clean Ir(111) surface, surface Ir atom (bonded to 9 Ir, and to Mo of the adsorbate; level with the adsorbate-free surface's top heavy atom) beside intact adsorbed MoOCl4, 0.98 nm⁻² coverage
functional: r2SCAN ΔSCF on r2SCAN+rVV10 geometries
remark: its lab check passed, but had no case like this; partly dissociated, with a bond stretched by over 18%; at best metastable, as a reacted form is lower
core-level Ir 4f7/2 binding energy (from the Fermi level, calibrated to one measured line): 60.55 eV
core-level Ir 4f7/2 binding-energy shift (relative to the substrate's own line): -0.26 eV
initial-state part of the Ir 4f7/2 shift (relative to the substrate's own line): -0.40 eV
final-state (screening) part of the Ir 4f7/2 shift (relative to the substrate's own line): 0.14 eV